{"compound": "Zr4RuN2", "space_group": "Cmcm", "system": "titanium atom occupying a zirconium lattice site (next to 2 N and 2 Ru), substitution level 1/16", "method": "BEEF-vdW", "DOS within ~0.4 eV of E_F [states/eV per atom]": 0.515}
{"compound": "Sr3Si5", "space_group": "P31m", "system": "tin atom occupying a silicon lattice site (8-fold site), substitution level 1/15", "method": "DFT-PBEsol", "DOS within ~0.4 eV of E_F [states/eV per atom]": 0.333}